Calculated properties

compound  space group  functional  volume [Å^3/atom]
AgLa2Sr  P4mm  r²SCAN+D3(BJ)-ATM+SOC  34.3
MnGe2  I4/mcm  r²SCAN  15.0